Hf3ZrSe8, sheet, +1.5% biaxial strain in its plane; WC; EA 5.11 eV
gallium telluride, 2D slab, +1% equibiaxial in-plane strain; PBE0@PBE; EA 2.95 eV
lead bromide, 2D slab; HSE06@PBE; EA 3.93 eV
ZrSn2S6, 2D slab; PBEsol; EA 5.68 eV
WMoS4, 2D slab, +0.75% equibiaxial in-plane strain; TPSS; EA 4.13 eV
Sb4Se3Te3, sheet, -3% biaxial strain in its plane; rSCAN; EA 4.48 eV
GeSb2Te4, sheet, -2% biaxial strain in its plane; HSE06 (remark: doubtful); EA 3.85 eV
Sb4S3SeTe2, 2D slab; HSE06 (remark: doubtful); EA 4.38 eV
Pt3TeS2Se3, sheet, +2% biaxial strain in its plane; PBEsol; EA 4.40 eV
CdZnF4, 2D slab, +3.6% uniaxial strain along the shortest lattice vector, other dimensions fixed; PBEsol; EA 4.78 eV
WMoSe4, sheet; PBE; EA 3.78 eV
WMoO6, 2D slab, +2% equibiaxial in-plane strain; HSE06 (remark: doubtful); EA 7.07 eV